DFT results

## Fe5PtPdNi3 (P4mm), (110) surface, 7.3 Å film
DFT (PBEsol) results
net spin moment: 1.70 μ_B/atom

## (11-20) LiCrSe<sub>2</sub> surface (R-3m, No. 166), 14.6 Å thick
HISS results
net spin moment: 0.75 μ_B/atom

## CaMnOS (Cmc21), (100) surface, 5.6 Å film
DFT (PBEsol) results
remark: not the ground state
net spin moment: 1.25 μ_B/atom

## BaSrIrBiO<sub>6</sub> (P1, No. 1)
DFT (PBEsol) results
net spin moment: 0.16 μ_B/atom

## Rh21Ni2Pt (Immm)
r2SCAN meta-GGA results
net spin moment: 0.26 μ_B/atom

## Mo3Co2NiSi3 (P3m1), (11-20) surface, 3.8 Å film
DFT (PBEsol) results
net spin moment: 0.12 μ_B/atom

## Ti<sub>2</sub>Pd<sub>2</sub>Ag, (100) thin film, ≈15-Å-thick layer with the outermost Pd substituted by Ni, indices in the ordered crystal's lattice basis
r2SCAN meta-GGA results
net spin moment: 0.27 μ_B/atom

## Ti4Fe2As3 (Amm2)
DFT-LDA results
net spin moment: 0.35 μ_B/atom

## (110) V<sub>5</sub>RuFe<sub>4</sub> surface (P4/mmm, No. 123), 8.1 Å thick
DFT (PBEsol) results
net spin moment: 0.06 μ_B/atom

## MnCo<sub>3</sub>B<sub>2</sub> (Fmm2, No. 42)
DFT (PBEsol) results
net spin moment: 0.84 μ_B/atom

## Y6CoBr10 (P-1), (010) surface, 8.0 Å film
HISS results
net spin moment: 0.06 μ_B/atom

## (001) Fe<sub>3</sub>Pt<sub>2</sub>Pd surface (P2/m, No. 10), 13.0 Å thick
DFT (PBEsol) results
net spin moment: 1.64 μ_B/atom